First-principles data

tetragonal Sc₂Ru (space group I4/mmm, tetragonal); r2SCAN meta-GGA; absorption cross section per unit volume of a small sphere in water from 400 to 700 nm: 15 μm²/μm³; absorption cross section per unit volume of a small sphere in water from 700 to 1350 nm: 5.3 μm²/μm³
SmCo3B2 (space group P6/mmm); r2SCAN meta-GGA; absorption cross section per unit volume of a small sphere in water from 400 to 700 nm: 16 μm²/μm³; absorption cross section per unit volume of a small sphere in water from 700 to 1350 nm: 4.6 μm²/μm³
tetragonal Ca₂Pt₃CuAl₄ (space group P-4m2, tetragonal); r2SCAN meta-GGA; absorption cross section per unit volume of a small sphere in water from 400 to 700 nm: 29 μm²/μm³; absorption cross section per unit volume of a small sphere in water from 700 to 1350 nm: 3.4 μm²/μm³
tetragonal Hf₃AuIn₂ (space group P4/mmm, tetragonal); r2SCAN meta-GGA; absorption cross section per unit volume of a small sphere in water from 400 to 700 nm: 16 μm²/μm³; absorption cross section per unit volume of a small sphere in water from 700 to 1350 nm: 5.8 μm²/μm³
tetragonal Pd₄Sb (space group I4/m, tetragonal); r2SCAN meta-GGA; absorption cross section per unit volume of a small sphere in water from 400 to 700 nm: 22 μm²/μm³; absorption cross section per unit volume of a small sphere in water from 700 to 1350 nm: 5.5 μm²/μm³
tetragonal YRhIrGa₂ (space group I-4m2, tetragonal); r2SCAN meta-GGA; absorption cross section per unit volume of a small sphere in water from 400 to 700 nm: 20 μm²/μm³; absorption cross section per unit volume of a small sphere in water from 700 to 1350 nm: 6.3 μm²/μm³
tetragonal La₉Mg₅Ni₄ (space group P4/mmm, tetragonal); r2SCAN meta-GGA; absorption cross section per unit volume of a small sphere in water from 400 to 700 nm: 20 μm²/μm³; absorption cross section per unit volume of a small sphere in water from 700 to 1350 nm: 5.4 μm²/μm³
tetragonal MgZr₂Ir₂ (space group P4/mbm, tetragonal); r2SCAN meta-GGA; absorption cross section per unit volume of a small sphere in water from 400 to 700 nm: 13 μm²/μm³; absorption cross section per unit volume of a small sphere in water from 700 to 1350 nm: 7.1 μm²/μm³
BaAg4In4 (space group P42/nmc); r2SCAN meta-GGA; absorption cross section per unit volume of a small sphere in water from 400 to 700 nm: 16 μm²/μm³; absorption cross section per unit volume of a small sphere in water from 700 to 1350 nm: 4.2 μm²/μm³
WIrPt (space group Imm2); r2SCAN meta-GGA; absorption cross section per unit volume of a small sphere in water from 400 to 700 nm: 7.3 μm²/μm³; absorption cross section per unit volume of a small sphere in water from 700 to 1350 nm: 3.4 μm²/μm³
orthorhombic Mg₃RhPd (space group Cmcm, orthorhombic); r2SCAN meta-GGA; absorption cross section per unit volume of a small sphere in water from 400 to 700 nm: 24 μm²/μm³; absorption cross section per unit volume of a small sphere in water from 700 to 1350 nm: 5.3 μm²/μm³
La2YScTe4 (space group P2/m); r2SCAN+rVV10; absorption cross section per unit volume of a small sphere in water from 400 to 700 nm: 20 μm²/μm³; absorption cross section per unit volume of a small sphere in water from 700 to 1350 nm: 22 μm²/μm³